Simulation summary

Q: What does r2SCAN give for BeO (beryllium oxide) (space group P63/m, #176) (for T = 300 K)?
A: The median heat-carrier speed in the least thermally conductive direction is 5.0 km/s and the τ_median of heat carriers along the axis of smallest κ is 33 ps.

Task: estimate the r²SCAN+rVV10 result for BiSe3Y (space group P21/m, #11) (for T = 300 K).
Answer: median heat-carrier speed in the least thermally conductive direction 0.92 km/s and τ_median of heat carriers along the axis of smallest κ 42 ps

Q: What does r²SCAN+U give for MnO4V (space group Imma, #74) (for T = 300 K)?
A: The median heat-carrier speed in the least thermally conductive direction is 2.6 km/s and the τ_median of heat carriers along the axis of smallest κ is 7.9 ps.

Task: estimate the r²SCAN+rVV10 result for h-boron nitride (for T = 600 K).
Answer: median speed of the phonons responsible for heat conduction along the easiest heat-flow direction 9.8 km/s and τ_median of heat carriers along the axis of largest κ 2.6 ps